Calculated properties

According to HSE06 hybrid DFT, Pt6HfSi4 (P-6m2) has a formation energy of -0.90 eV per atom.

According to PBEsol+D3, InAl2GaSb4 (I-4) (remark: doubtful: it includes the strain energy of another functional's geometry) has a formation energy of -0.10 eV per atom.

According to DFT-LDA, Al2CaS4 (P-42m) has a formation energy of -1.41 eV per atom.

According to r2SCAN meta-GGA, TaW3Si2C6 (P3m1) has a formation energy of 0.25 eV per atom.